Computed values

[transition-state theory on r²SCAN+rVV10 (no better than guessing on published processes)] bare Mo(110) versus β-Si3N4(0001) with 6.0 Si-H and 6.0 NH per nm², initial uptake of MoCl5 with no inhibitor, precursor at 10 Pa (remark: this method missed its lab check on sticking probabilities; first steps on ideal surfaces, not a film's selectivity; the limits are for a further step that takes 1 s or no time; this approach missed its lab check on selectivity; uptake on H-terminated Si3N4 is rough; uptake on Mo(110) may be too high): lower limit of the log₁₀ uptake-rate ratio, Mo(110) to H-terminated Si3N4, at 250 °C = 9.1, upper-bound log10 uptake-rate ratio, Mo(110) to H-terminated Si3N4, at 250 °C = 10.2